{"compound": "tetragonal barium metatitanate", "system": "fixed PbTiO3 cell", "method": "r2SCAN", "calculated bandgap energy [eV]": 2.3, "observed": "unstrained BaTiO3 (P4mm): band gap = 3.25 eV"}